crystal & space group & case & method & result \\
\hline
hexagonal YAlSi & P-62m & - & hybrid DFT (HSE06) & average DOS within approximately ±0.2 eV of the Fermi level 0.249 states/eV per atom \\
Pt7Ni & Fm-3m & +1% biaxial strain in the (001) plane & r²SCAN+rVV10 & average DOS within approximately ±0.2 eV of the Fermi level 1.393 states/eV per atom; spin polarisation in the vicinity of the Fermi level -30.98 %; maximum local spin moment 1.132 Bohr magnetons; strain-induced change in total energy 2.513 meV per atom; mean in-plane stress (negative in compression) 2.692 GPa \\
tetragonal Sr$_2$NaLaIr & P4/mmm & - & revTPSS & average DOS within approximately ±0.2 eV of the Fermi level 0.616 states/eV per atom \\
trigonal Ga$_4$N$_3$As & P3m1 & uniaxial [1-100] strain of -3% & DFT (r2SCAN) & average DOS within approximately ±0.2 eV of the Fermi level 0.102 states/eV per atom; strain-induced change in total energy 7.166 meV per atom; uniaxial stress (tension positive) -5.667 GPa \\
tetragonal CdY$_2$Ag & P4/mmm & (001) biaxial strain, ε$_∥$ = +2.4%, ε$_⊥$ = 0 & hybrid DFT (HSE06) & average DOS within approximately ±0.2 eV of the Fermi level 0.582 states/eV per atom; Fermi-surface average of v$_F$ 5.382 10⁵ m/s; strain-induced change in total energy 12.43 meV per atom; mean in-plane stress (negative in compression) 3.194 GPa \\
Ti3Se4Te2 & P3m1 & - & rVV10 & average DOS within approximately ±0.2 eV of the Fermi level 0.425 states/eV per atom; isotropic shear modulus μ (Hill approximation) 20.49 GPa; E$_{Hill}$ 51.50 GPa; elastic modulus C$_{11}$ 92.25 GPa; elastic modulus C$_{12}$ 24.73 GPa; elastic modulus C$_{13}$ 15.79 GPa \\
tetragonal Ba$_2$Pb$_2$P$_2$O & I4/mmm & - & DFT-PBEsol & average DOS within approximately ±0.2 eV of the Fermi level 0.165 states/eV per atom; isotropic shear modulus μ (Hill approximation) 27.40 GPa; E$_{Hill}$ 69.71 GPa; elastic modulus C$_{11}$ 111.5 GPa; elastic modulus C$_{12}$ 27.54 GPa; elastic modulus C$_{13}$ 21.88 GPa \\
AuCu6Ge & P-6m2 & - & r²SCAN-L & average DOS within approximately ±0.2 eV of the Fermi level 0.320 states/eV per atom \\
Zr2Si & I4/mcm & - & AM05 & average DOS within approximately ±0.2 eV of the Fermi level 0.540 states/eV per atom \\
trigonal HfMoSi$_2$C$_4$ & P3m1 & - & hybrid DFT (HSE06) & average DOS within approximately ±0.2 eV of the Fermi level 0.265 states/eV per atom \\
hexagonal BaZrSe$_2$ & P6$_3$/mmc & - & DFT (r2SCAN) & average DOS within approximately ±0.2 eV of the Fermi level 0.662 states/eV per atom \\
rhombohedral Ti$_3$Mg$_2$ & R-3m & -2.4% equibiaxial strain in (0001) & DFT (r2SCAN) & average DOS within approximately ±0.2 eV of the Fermi level 0.971 states/eV per atom; spin polarisation in the vicinity of the Fermi level -1.44 %; maximum local spin moment 1.037 Bohr magnetons; strain-induced change in total energy 10.50 meV per atom; mean in-plane stress (negative in compression) -3.826 GPa \\
hexagonal CaMgGe & P6$_3$/mmc & cell parameters taken from CaZnGe & DFT (LDA) & average DOS within approximately ±0.2 eV of the Fermi level 0.103 states/eV per atom \\
VMoSSe3 & P3m1 & on the lattice of NbMoSSe3 & optB88-vdW & average DOS within approximately ±0.2 eV of the Fermi level 0.224 states/eV per atom; spin polarisation in the vicinity of the Fermi level -56.16 %; maximum local spin moment 0.915 Bohr magnetons \\
MAX-phase V$_2$GaC & - & - & optB88-vdW & average DOS within approximately ±0.2 eV of the Fermi level 0.604 states/eV per atom \\
orthorhombic TiWCN & Pmn2$_1$ & - & DFT (r2SCAN) & average DOS within approximately ±0.2 eV of the Fermi level 0.746 states/eV per atom \\